Computed values

We ran r2SCAN+U on K4Ac3PuO8 (R-3m) and found that its other spins edge below the valence band top is 2.08 eV and its other spins edge above the conduction band bottom is 0.10 eV. We ran r2SCAN+U on Bi2V3(PO4)6 (P1, #1) and found that its other spins edge below the valence band top is 1.11 eV and its other spins edge above the conduction band bottom is 0.16 eV. We ran r2SCAN+U on Ba2CaCuV2F14 (C2/c, #15) and found that its other spins edge below the valence band top is 1.61 eV and its other spins edge above the conduction band bottom is 2.00 eV. We ran r2SCAN+rVV10 on RbEu2I5 (P21/c) and found that its other spins edge below the valence band top is 2.44 eV and its other spins edge above the conduction band bottom is 0.43 eV.